PBEsol (partly with r2SCAN force constants) + T-matrix and Boltzmann transport run on β-silicon carbide, substitutional boron impurity at the carbon site (BC), defect charge -1, carrier-phonon scattering not included (remark: the same calculation in r2SCAN missed its lab check on dopants that give free carriers; the defect's scattering is probably a little low; the change in the bonds probably reaches beyond the atoms calculated) finished: critical defect density nc for a 10% loss of lattice thermal conductivity (LTC) at room temperature = 8.2e+19 per cm³